First-principles data

aqueous-phase scission of the gallium–phosphorus bond in Ga(OH)2(H2O)-PH2 (a molecular model for GaP) by the OH⁻ ion, 2 additional explicit water molecules, 1 M etchant, hydrolysis
functional: LC-ωPBE-D3(BJ)/SMD//B3LYP-D4
remark: this method missed its lab check; the metal has fewer neighbors than in many solids, so may react far more easily than its film; the metal may hold too few waters; ωB97M-V's barriers on metals are below measured ones
Gibbs energy barrier at 25 °C (largest rise from the reactants or any minimum reached first): 99.5 kJ/mol
log10 of the Eyring rate per bond in s⁻¹ (25 °C, 1 mol/L of etchant): -4.6

oxidative attack of CH3C(O)OOH on the Si–H bond of the SiGeSn model cluster Si(SiH3)(SnH3)(OH)-H in aqueous solution, 3 additional H2O treated explicitly, etchant at 1 mol dm⁻³, oxidation in one elementary step as an alternative to the lowest route found
functional: PBE0-D3(BJ)/SMD//B3LYP-D4
remark: this method missed its lab check
Gibbs energy barrier at 25 °C (largest rise from the reactants or any minimum reached first): 96.5 kJ/mol

the aqueous cleavage of the Si-Si bond of SiH2(SiH3)-SiH3 (a cluster model of silicon) by HF2⁻ with NH4⁺, 3 further explicit waters, etchant at 1 mol/L, its parts already together, an alternative to the lowest path found, direct path with no adduct
functional: r2SCAN-D4/SMD//B3LYP-D4
remark: this method missed its lab check
Gibbs energy barrier at 25 °C (largest rise from the reactants or any minimum reached first): 107.5 kJ/mol

Ge–Si bond oxidation in Ge(SiH3)(OH)2-SiH3 (SiGe model cluster) by aqueous HO2⁻, explicit solvation by 3 extra waters, 1 molar etchant, oxidation in more than one elementary step
functional: DLPNO-CCSD(T)/CBS//B3LYP-D4 plus ωB97M-V/SMD solvation
remark: this method missed its lab check; another path, with a much lower barrier, may be taken instead; ωB97M-V's barriers for Ge and SiGe are far above those from measured etch rates
Gibbs energy barrier at 25 °C (largest rise from the reactants or any minimum reached first): 33.2 kJ/mol
log10 of the Eyring rate per bond in s⁻¹ (25 °C, 1 mol/L of etchant): 7.0

Si–Sn bond cleavage in Si(OH)3-SnH3 (a cluster model of SiGeSn) by HF in aqueous solution, 3 added explicit waters, c(etchant) = 1 mol/L, along the associative path
functional: ωB97M-V/C-PCM//B3LYP-D4
remark: this method missed its lab check
Gibbs energy barrier at 25 °C (largest rise from the reactants or any minimum reached first): 61.2 kJ/mol
log10 of the Eyring rate per bond in s⁻¹ (25 °C, 1 mol/L of etchant): 2.1

Si-Si bond oxidation in an aqueous medium with HO2⁻ as the oxidant (silicon represented by a SiHF2-SiH3 cluster), explicit solvation by 3 extra waters, 1 molar etchant, oxidation in more than one elementary step
functional: r2SCAN-D4/SMD//B3LYP-D4
remark: this method missed its lab check; another path, with a much lower barrier, may be taken instead
Gibbs energy barrier at 25 °C (largest rise from the reactants or any minimum reached first): 22.2 kJ/mol
log10 of the Eyring rate per bond in s⁻¹ (25 °C, 1 mol/L of etchant): 8.9

Si–O bond cleavage in Si(OH)3-OSi(OH)3 (SiO2 cluster model) by HF with acetic acid in aqueous solution, reactants plus 3 explicit H2O, preformed etchant complex conc. 1 M, associative mechanism, alt. to lowest path found
functional: LC-ωPBE-D3(BJ)/SMD//B3LYP-D4
remark: this method missed its lab check
Gibbs energy barrier at 25 °C (largest rise from the reactants or any minimum reached first): 52.5 kJ/mol

Si–C bond scission in Si(OH)3–CH3 (low-k SiCOH cluster model) by HF together with H3O⁺ in water, 3 more waters included explicitly, 1 mol dm⁻³ etchant with its components already associated, proceeds associatively
functional: LC-ωPBE-D3(BJ)/SMD//B3LYP-D4
remark: this method missed its lab check
Gibbs energy barrier at 25 °C (largest rise from the reactants or any minimum reached first): 160.4 kJ/mol
log10 of the Eyring rate per bond in s⁻¹ (25 °C, 1 mol/L of preassociated etchant): -15.3

the aqueous cleavage of the Si-N bond of Si(NHSiH3)(NH2)2-NH2 (a cluster model of silicon nitride) by F⁻, 3 further explicit waters, etchant at 1 mol/L, associative path
functional: PBE0-D3(BJ)/SMD//B3LYP-D4
remark: this method missed its lab check; ωB97M-V's Si-N barriers are far below those from measured etch rates
Gibbs energy barrier at 25 °C (largest rise from the reactants or any minimum reached first): 70.5 kJ/mol
log10 of the Eyring rate per bond in s⁻¹ (25 °C, 1 mol/L of etchant): 0.4

OH⁻ attack on cluster-modeled low-k organosilicate (Si(OSiH3)2(CH3)-OSiH3) in water with Si-O bond rupture, 3 added explicit waters, c(etchant) = 1 mol/L, along the associative path
functional: ωB97M-V/C-PCM//B3LYP-D4
remark: this method missed its lab check
Gibbs energy barrier at 25 °C (largest rise from the reactants or any minimum reached first): 54.4 kJ/mol
log10 of the Eyring rate per bond in s⁻¹ (25 °C, 1 mol/L of etchant): 3.3

HF2⁻-mediated Hf–O bond cleavage in the HfF3-OSi(OH)3 cluster model of hafnium silicate in aqueous solution, extra explicit H2O: 3, etchant: 1 mol/L, path: alternative to lowest found, mechanism: metal binds incoming group first
functional: ωB97M-V/C-PCM//B3LYP-D4
remark: this method missed its lab check; the metal has fewer neighbors than in many solids, so may react far more easily than its film; the metal may hold too few waters; ωB97M-V's barriers on metals are below measured ones; forms with a further bridge, which can be much lower, were left out
Gibbs energy barrier at 25 °C (largest rise from the reactants or any minimum reached first): 59.2 kJ/mol

wet-etch step in which aqueous HF breaks the Si-N bond of SiH2(NH2)-NHSiH3 (a cluster representing high-hydrogen-content nitride or polysilazane), 3 added explicit waters, c(etchant) = 1 mol/L, along the associative path
functional: PBE0-D3(BJ)/SMD//B3LYP-D4
remark: this method missed its lab check; probably overstates the barrier, as another protonated group would leave first; ωB97M-V's Si-N barriers are far below those from measured etch rates
Gibbs energy barrier at 25 °C (largest rise from the reactants or any minimum reached first): 56.0 kJ/mol
log10 of the Eyring rate per bond in s⁻¹ (25 °C, 1 mol/L of etchant): 3.0

rupture of the Si–O bond of Si(OH)2F-OSiH3 (a molecular model of SiO2) by H2PO4⁻-assisted water attack in aqueous medium, microsolvated by 3 extra waters, 1 mol/L etchant, associative route, not the most favorable path found
functional: PBE0-D3(BJ)/SMD//B3LYP-D4
remark: this method missed its lab check
Gibbs energy barrier at 25 °C (largest rise from the reactants or any minimum reached first): 60.4 kJ/mol

wet-etch step in which aqueous H3PO4 breaks the Si-N bond of SiH3-NHSiH3 (a cluster representing high-hydrogen-content nitride or polysilazane), microsolvated by 3 extra waters, 1 mol/L etchant, associative route, not the most favorable path found
functional: ωB97M-V/C-PCM//B3LYP-D4
remark: this method missed its lab check; rough, as a constrained structure stands in for a saddle; ωB97M-V's Si-N barriers are far below those from measured etch rates
Gibbs energy barrier at 25 °C (largest rise from the reactants or any minimum reached first): 73.9 kJ/mol

Ge-Si bond breaking by F⁻(aq) in SiGe modeled as a GeHF2-SiH3 cluster, microsolvated by 3 extra waters, 1 mol/L etchant, associative route, not the most favorable path found
functional: ωB97M-V/SMD//B3LYP-D4
remark: this method missed its lab check; rough, as a constrained structure stands in for a saddle; ωB97M-V's barriers for Ge and SiGe are far above those from measured etch rates
Gibbs energy barrier at 25 °C (largest rise from the reactants or any minimum reached first): 150.4 kJ/mol

HF-induced Si–Si bond scission in the silicon model cluster Si(SiH3)F2–SiH3 in the aqueous phase, 2 added explicit waters, c(etchant) = 1 mol/L, along the associative path
functional: LC-ωPBE-D3(BJ)/SMD//B3LYP-D4
remark: this method missed its lab check
Gibbs energy barrier at 25 °C (largest rise from the reactants or any minimum reached first): 105.3 kJ/mol
log10 of the Eyring rate per bond in s⁻¹ (25 °C, 1 mol/L of etchant): -5.6

hydrolytic Si–N scission by the acid H3O⁺(aq) in a Si(NHSiH3)2(OH)-NHSiH3 cluster representing silicon nitride, 3 added explicit waters, c(etchant) = 1 mol/L, along the associative path
functional: LC-ωPBE-D3(BJ)/SMD//B3LYP-D4
remark: this method missed its lab check; ωB97M-V's Si-N barriers are far below those from measured etch rates
Gibbs energy barrier at 25 °C (largest rise from the reactants or any minimum reached first): 53.3 kJ/mol
log10 of the Eyring rate per bond in s⁻¹ (25 °C, 1 mol/L of etchant): 3.4

the aqueous cleavage of the Si-C bond of SiF3-CH3 (a cluster model of a low-k organosilicate) by water (helped by NH3), 3 further explicit waters, etchant at 1 mol/L, associative path
functional: LC-ωPBE-D3(BJ)/SMD//B3LYP-D4
remark: this method missed its lab check
Gibbs energy barrier at 25 °C (largest rise from the reactants or any minimum reached first): 141.0 kJ/mol
log10 of the Eyring rate per bond in s⁻¹ (25 °C, 1 mol/L of etchant): -11.9

aqueous cleavage of the Si-O bond of Si(OH)3-OAl(OH)3⁻ (a cluster model of a silicate of Al) by F⁻, microsolvated by 3 extra waters, 1 mol/L etchant, associative route, not the most favorable path found
functional: ωB97M-V/SMD//B3LYP-D4
remark: this method missed its lab check; continuum solvation is poor at so high a charge; the metal has fewer neighbors than in many solids, so may react far more easily than its film; the metal may hold too few waters; forms with a further bridge, which can be much lower, were left out
Gibbs energy barrier at 25 °C (largest rise from the reactants or any minimum reached first): 104.6 kJ/mol

Si–C bond cleavage by aqueous F⁻ in the low-k organosilicate cluster model Si(OSiH3)(OH)2-CH3, 3 added explicit waters, c(etchant) = 1 mol/L, along the associative path
functional: r2SCAN-D4/SMD//B3LYP-D4
remark: this method missed its lab check
Gibbs energy barrier at 25 °C (largest rise from the reactants or any minimum reached first): 151.3 kJ/mol
log10 of the Eyring rate per bond in s⁻¹ (25 °C, 1 mol/L of etchant): -13.7

NH3-induced Si–Si bond scission in the silicon model cluster Si(SiH3)(OH)2–SiH3 in the aqueous phase, 3 added explicit waters, c(etchant) = 1 mol/L, along the associative path
functional: PBE0-D3(BJ)/SMD//B3LYP-D4
remark: this method missed its lab check
Gibbs energy barrier at 25 °C (largest rise from the reactants or any minimum reached first): 88.8 kJ/mol
log10 of the Eyring rate per bond in s⁻¹ (25 °C, 1 mol/L of etchant): -2.8

breaking of the germanium-hydrogen bond in GeH2(SiH3)-H (a molecular model of SiGe) by the F⁻ ion in water, 3 additional explicit water molecules, 1 M etchant, direct pathway without adduct formation
functional: ωB97M-V/C-PCM//B3LYP-D4
remark: this method missed its lab check; ωB97M-V's barriers for Ge and SiGe are far above those from measured etch rates
Gibbs energy barrier at 25 °C (largest rise from the reactants or any minimum reached first): 178.6 kJ/mol
log10 of the Eyring rate per bond in s⁻¹ (25 °C, 1 mol/L of etchant): -18.5

hydrolysis of the In–As bond in the InAs cluster model In(OH)2(H2O)-AsH2 by H2O in aqueous solution, pure-water hydrolysis, 3 explicit water molecules added
functional: ωB97M-V/C-PCM//B3LYP-D4
remark: this method missed its lab check; the metal has fewer neighbors than in many solids, so may react far more easily than its film; the metal may hold too few waters; ωB97M-V's barriers on metals are below measured ones
Gibbs energy barrier at 25 °C (largest rise from the reactants or any minimum reached first): 114.0 kJ/mol
log10 of the Eyring rate per bond in s⁻¹ (25 °C, in pure water): -7.2

water-induced Si–H bond rupture in Si(SiH3)(SnH3)(OH)–H, a cluster model for SiGeSn, in aqueous solution, associative mechanism in pure water, 3 extra explicit H2O, alternative to the lowest-energy path found
functional: ωB97M-V/SMD//B3LYP-D4
remark: this method missed its lab check; a structure keeps a stray imaginary mode
Gibbs energy barrier at 25 °C (largest rise from the reactants or any minimum reached first): 113.6 kJ/mol

aqueous cleavage of the Si-Ge bond of Si(OSiH3)2(GeH3)-GeH3 (a cluster model of SiGe under its native oxide) by water, direct mechanism in pure water, no adduct, 3 extra explicit H2O
functional: ωB97M-V/C-PCM//B3LYP-D4
remark: this method missed its lab check; ωB97M-V's barriers for Ge and SiGe are far above those from measured etch rates
Gibbs energy barrier at 25 °C (largest rise from the reactants or any minimum reached first): 81.0 kJ/mol
log10 of the Eyring rate per bond in s⁻¹ (25 °C, in pure water): -1.4

Si-Si bond cleavage in SiH(SiH3)2-SiH3 (a cluster model of silicon) by NH2O⁻ in aqueous solution, 3 added explicit waters, c(etchant) = 1 mol/L, along the associative path
functional: LC-ωPBE-D3(BJ)/SMD//B3LYP-D4
remark: this method missed its lab check
Gibbs energy barrier at 25 °C (largest rise from the reactants or any minimum reached first): 84.9 kJ/mol
log10 of the Eyring rate per bond in s⁻¹ (25 °C, 1 mol/L of etchant): -2.1

Si–Si bond cleavage in the silicon cluster model SiH3-SiH3 by OH⁻ in aqueous solution, 3 added explicit waters, c(etchant) = 1 mol/L, along the associative path
functional: ωB97M-V/SMD//B3LYP-D4
remark: this method missed its lab check
Gibbs energy barrier at 25 °C (largest rise from the reactants or any minimum reached first): 50.4 kJ/mol
log10 of the Eyring rate per bond in s⁻¹ (25 °C, 1 mol/L of etchant): 4.0
log10 of the second-order Eyring rate constant per bond in L mol⁻¹ s⁻¹ (25 °C, dilute limit): 4.0

aqueous cleavage of the Hf-O bond of Hf(OH)3-OY(OH)2(H2O) (a cluster model of doped or mixed HfO2) by acid hydrolysis with H3O⁺, 3 additional explicit water molecules, 1 M etchant, hydrolysis
functional: r2SCAN-D4/SMD//B3LYP-D4
remark: this method missed its lab check; the metal has fewer neighbors than in many solids, so may react far more easily than its film; the metal may hold too few waters; ωB97M-V's barriers on metals are below measured ones; forms with a further bridge, which can be much lower, were left out
Gibbs energy barrier at 25 °C (largest rise from the reactants or any minimum reached first): 33.5 kJ/mol
log10 of the Eyring rate per bond in s⁻¹ (25 °C, 1 mol/L of etchant): 6.9

aqueous Si–Si hydrolysis of the silicon model cluster Si(SiH3)(OH)F–SiH3, associative pathway in pure water, 3 extra explicit H2O
functional: PBE0-D3(BJ)/SMD//B3LYP-D4
remark: this method missed its lab check
Gibbs energy barrier at 25 °C (largest rise from the reactants or any minimum reached first): 79.0 kJ/mol
log10 of the Eyring rate per bond in s⁻¹ (25 °C, in pure water): -1.1

breaking of the Si-O bond in Si(OH)3-OH with HF2⁻ as the aqueous etching species, no further explicit waters, etchant at 1 mol/L, associative path
functional: DLPNO-CCSD(T)/CBS//B3LYP-D4 plus ωB97M-V/SMD solvation
remark: this method missed its lab check; with so few waters the separated reactants lie too high, so the etchant seems too reactive
Gibbs energy barrier at 25 °C (largest rise from the reactants or any minimum reached first): 35.5 kJ/mol
log10 of the Eyring rate per bond in s⁻¹ (25 °C, 1 mol/L of etchant): 6.6

the aqueous cleavage of the Si-O bond of SiF3-OSi(OH)2F (a cluster model of SiO2) by H3PO4, 3 further explicit waters, etchant at 1 mol/L, associative path
functional: PBE0-D3(BJ)/SMD//B3LYP-D4
remark: this method missed its lab check
Gibbs energy barrier at 25 °C (largest rise from the reactants or any minimum reached first): 43.5 kJ/mol
log10 of the Eyring rate per bond in s⁻¹ (25 °C, 1 mol/L of etchant): 5.2

the aqueous cleavage of the Si-O bond of Si(CH3)2F-OSiH3 (a cluster model of a low-k organosilicate) by OH⁻, 3 further explicit waters, etchant at 1 mol/L, associative path
functional: ωB97M-V/SMD//B3LYP-D4
remark: this method missed its lab check
Gibbs energy barrier at 25 °C (largest rise from the reactants or any minimum reached first): 49.1 kJ/mol
log10 of the Eyring rate per bond in s⁻¹ (25 °C, 1 mol/L of etchant): 4.2
log10 of the second-order Eyring rate constant per bond in L mol⁻¹ s⁻¹ (25 °C, dilute limit): 4.2